Simulation summary

ZnIn₂Se₄ in I-4, (001) plane strained biaxially by +1.5%; GLLB-SC; theoretical band gap 2.03 eV [experiment: unstrained ZnIn2Se4 (defect chalcopyrite, I-4): band gap 1.82 eV (photoelectric)]
TlBiSeTe in R3m, (0001) plane strained biaxially by -2%; revPBE; theoretical band gap 0.20 eV
GaSe, 2D form, +2% in-plane biaxial strain; HSE06@PBE; theoretical band gap 2.51 eV
Ga₃AlIn₂N₆ in P31m, under uniaxial strain of +3% in the [1-100] direction, other dimensions fixed; DFT-PBEsol; theoretical band gap 1.05 eV
WTi2VO8 in Pmmm, -1.5% uniaxial strain along [100], other dimensions held; DFT-PBE; theoretical band gap 0.00 eV
ZrSSe, 2D form; HSEsol; theoretical band gap 1.12 eV
AgCoO₂ in R-3m, under uniaxial strain of +1.5% in the [0001] direction, other dimensions fixed; DFT-PBEsol; theoretical band gap 0.19 eV
ScGa₂AlO₆ in R3; DFT-PBE; theoretical band gap 3.82 eV
Sn₂TiS₃Se₃ in P3m1; rSCAN; theoretical band gap 0.43 eV
AlGaAsP in Pmm2, (010) plane strained biaxially by +2.4%; DFT-r2SCAN; theoretical band gap 1.58 eV
Ti₃Zr₂N₅ in R-3m; WC; theoretical band gap 0.00 eV
Al₂ScN₃ in P3m1, cell parameters taken from Al₂GaN₃; DFT-HSE06; theoretical band gap 4.14 eV